reaction Nb(cyclo[CCHCHCHCH])(Cp)* → Nb(Cp)* + cyclo[CCHCHCHCH]* on Si-terminated NbSi2(10-12) by rev-vdW-DF2 (remark: the barrier may be far too high, as the path may not begin at the reactant's lowest pose) -> dTS(Nb-C), breaking bond 3.01 Å, imaginary frequency of the transition state (magnitude, rigid slab) 154 cm⁻¹, total net Bader charge of the adsorbed species in the TS geometry -0.11 e, zero-point vibrational energy correction to the forward reaction barrier -0.06 eV